Calculated properties

Formula & Symmetry & System & Functional & Frequency of the lowest Γ-point optical mode (negative values denote imaginary frequencies) [cm⁻¹] \\
\hline
Ti$_{3}$Sn intermetallic & Pm-3m & +1% uniaxial strain along [111] & PET-MAD-S 1.6 (machine-learned potential) & 169.4 \\